DFT results

| compound | symmetry | method | result |
|---|---|---|---|
| GaNiCoSc2 | Imm2 | r2SCAN meta-GGA | average Bader volume of Sc 11.3 Å^3; average Bader volume of Co 18.7 Å^3; average Bader volume of Ni 18.2 Å^3; average Bader volume of Ga 18.6 Å^3 |
| NaBeH3 | P21/c | r2SCAN meta-GGA | average Bader volume of Na 9.9 Å^3; average Bader volume of Be 2.1 Å^3; average Bader volume of H 13.9 Å^3 |
| RhV2Ge | P2_1/m | r2SCAN meta-GGA | average Bader volume of V 10.7 Å^3; average Bader volume of Rh 17.7 Å^3; average Bader volume of Ge 15.6 Å^3 |
| Sb2AsSe | Cm | r2SCAN+rVV10 | average Bader volume of Sb 25.9 Å^3; average Bader volume of As 25.6 Å^3; average Bader volume of Se 26.9 Å^3 |